Calculated properties

| compound | method | remark | result |
|---|---|---|---|
| substitutional S on the Si site 2.3 Å below the Mo/Si-terminated (110) surface of tetragonal MoSi2 | r2SCAN+rVV10 on rescaled rev-vdW-DF2 geometries | the same calculation in rev-vdW-DF2 missed its lab check on pure metals | formation energy of substitutional S on the Si site relative to H2S(g) − H2(g) and Si(s) 1.10 eV; energy change on moving the impurity to this site from an equivalent site 4.5 Å below the surface -0.25 eV |
| Ta in place of one Ru atom 2.3 Å below the Ru(10-11) surface | r2SCAN+rVV10 on rescaled rev-vdW-DF2 geometries | the same calculation in rev-vdW-DF2 missed its lab check on pure metals | formation energy of substitutional Ta on the Ru site (referenced to the elemental solids) -1.09 eV; energy change on moving the impurity to this site from an equivalent site 4.4 Å below the surface -0.30 eV |
| Rh_Ti defect 5.1 Å beneath the Si/Ti-terminated (0001) surface of Ti5Si3 | r2SCAN+rVV10 on rescaled rev-vdW-DF2 geometries | the same calculation in rev-vdW-DF2 missed its lab check on pure metals; the slab may have a lower magnetic state | formation energy of substitutional Rh on the Ti site (referenced to the elemental solids) 0.51 eV |
| Ru in place of one Ta atom 0.9 Å below the N-terminated ε-TaN(10-11) surface | BEEF-vdW on rescaled rev-vdW-DF2 geometries | the same calculation in rev-vdW-DF2 missed its lab check on pure metals | formation energy of substitutional Ru on the Ta site (referenced to the elemental solids) 1.96 eV; energy change on moving the impurity to this site from an equivalent site 3.3 Å below the surface -0.92 eV |